First-principles data

## orthorhombic B5 Sc1 Y2 (#63)
GGA-PBE results
compression modulus: 109 GPa

## trigonal Al1 Ge2 O6 Rb1 (#162)
HSE results
bulk modulus K at the HSE06 level: 74 GPa
G_HSE06: 36 GPa
E (HSE06): 94 GPa

## tetragonal Bi2 O1 S2 (#129)
optB86b-vdW results
density: 7.55 g/cc
energy above the convex hull of competing phases: -5 meV atom⁻¹

## rhombohedral SrIF (strontium fluoride iodide) (#166)
rev-vdW-DF2 results
density: 4.42 g/cc
energy above the convex hull of competing phases: 132 meV atom⁻¹